GeV2O6 [P42/mnm]
functional: r2SCAN+U
volume: 10 Å³/atom